DFT results

## InSb-IV in Cmcm, (110) surface, 13.0 Å film
MS1 results
calculated band gap E_g: 0.00 eV
experimental value: bulk InSb (zincblende, F-43m): band gap 0.18 eV (298 K)

## HgZn4S2Te3 in Cm
GGA-PBEsol results
remark: without LO-TO splitting
top zone-centre optical mode: 303 cm^-1